{"formula": "amorphous Ga2O3", "case": "Ga atom (bonded to 4 O; 3.60 Å from the defect) at interstitial H (charge -1; as H on metal; nearest metals Ga at 1.5 Å, Ga at 2.6 Å, Ga at 2.6 Å, Ga at 2.7 Å and Ga at 3.4 Å)", "xc": "r2SCAN", "remark": "such values missed their lab check; a learned potential made the glass; usually not the lowest form at this charge", "NQCC C_Q for Ga-71 [MHz]": 11.1, "quadrupolar asymmetry parameter η_Q": 0.36}
{"formula": "amorphous In-Ga-O with In:Ga = 1:5", "case": "Ga atom (bonded to 4 O; 3.50 Å from the defect) at interstitial H (charge -1; as H on metal; nearest metals Ga at 1.6 Å, Ga at 2.9 Å, In at 3.4 Å, In at 3.4 Å and Ga at 3.5 Å)", "xc": "HSE06 on r2SCAN geometries", "remark": "such values missed their lab check; a learned potential made the glass; usually not the lowest form at this charge", "NQCC C_Q for Ga-71 [MHz]": 12.7}
{"formula": "amorphous Ga-Zn-O with Ga:Zn = 5:1", "case": "Ga atom (bonded to 4 O; 2.89 Å from the defect) at an O vacancy (charge +2; the missing O was bonded to 3 Ga; nearest metals Ga at 1.7 Å, Ga at 2.4 Å, Ga at 2.7 Å, Ga at 2.9 Å and Ga at 3.2 Å)", "xc": "HSE06 on r2SCAN geometries", "remark": "such values missed their lab check; a learned potential made the glass", "NQCC C_Q for Ga-71 [MHz]": 28.9}
{"formula": "amorphous In-Ga oxide (In:Ga = 1:2)", "case": "Ga atom (bonded to 4 O at 1.81 to 1.93 Å), defect-free, quenched sample 8", "xc": "HSE06 on r2SCAN geometries", "remark": "such values missed their lab check; a learned potential made the glass", "NQCC C_Q for Ga-71 [MHz]": -27.7}
{"formula": "non-crystalline In–Ga–Zn oxide with [In]:[Ga]:[Zn] = 1:4:1", "case": "Ga atom (bonded to 5 O; 2.72 Å from the defect) at interstitial H (charge +1; as a hydroxyl; nearest metals Ga at 2.2 Å, Zn at 2.4 Å, Ga at 2.7 Å, In at 2.8 Å and In at 2.9 Å)", "xc": "HSE06 on r2SCAN geometries", "remark": "such values missed their lab check; a learned potential made the glass", "NQCC C_Q for Ga-71 [MHz]": 16.5}
{"formula": "amorphous In-Ga oxide (In:Ga = 2:1)", "case": "Ga atom (bonded to 4 O at 1.84 to 1.90 Å), defect-free, quenched sample 6", "xc": "HSE06 on r2SCAN geometries", "remark": "such values missed their lab check; a learned potential made the glass", "NQCC C_Q for Ga-71 [MHz]": 22.6}
{"formula": "amorphous In-Ga-O with In:Ga = 1:1", "case": "Ga atom (bonded to 4 O; to 5 O without the defect; 1.84 Å from the defect) at an O vacancy (charge +2; the missing O was bonded to 1 In and 2 Ga; nearest metals Ga at 1.8 Å, In at 1.9 Å, Ga at 2.9 Å, Ga at 3.2 Å and In at 3.7 Å)", "xc": "HSE06 on r2SCAN geometries", "remark": "such values missed their lab check; a learned potential made the glass", "NQCC C_Q for Ga-71 [MHz]": 22.1}
{"formula": "amorphous Ga-Zn-O with Ga:Zn = 2:1", "case": "Ga atom (bonded to 4 O at 1.85 to 1.89 Å), quenched, defect-free, sample ID 8", "xc": "HSE06 on r2SCAN geometries", "remark": "such values missed their lab check; a learned potential made the glass", "NQCC C_Q for Ga-71 [MHz]": 13.9}
{"formula": "amorphous In-Ga-Zn oxide (In:Ga:Zn = 2:3:1)", "case": "Ga atom (bonded to 4 O at 1.81 to 1.92 Å) (the lower in coupling of 2 such), defect-free, quenched sample 8", "xc": "HSE06 on r2SCAN geometries", "remark": "such values missed their lab check; a learned potential made the glass", "NQCC C_Q for Ga-71 [MHz]": 22.9}